Formula, Space group, Case, Method, Result
Fr2InCmCl6, Fm-3m, compare: mixture, DFT-PBEsol, volume in PBEsol 36.05 Å³ per atom; formation energy in PBEsol -1.858 eV per atom; largest moment on an atom in PBEsol 6.53 μB
Zr2AgB3, "R-3m, #166", compare: mixture, DFT-PBEsol, volume in PBEsol 12.40 Å³ per atom; formation energy in PBEsol -0.794 eV per atom
Sc2CrN3, "P-3m1, #164", compare: elements, DFT-PBEsol, volume in PBEsol 10.07 Å³ per atom; formation energy in PBEsol -1.598 eV per atom; largest moment on an atom in PBEsol 1.97 μB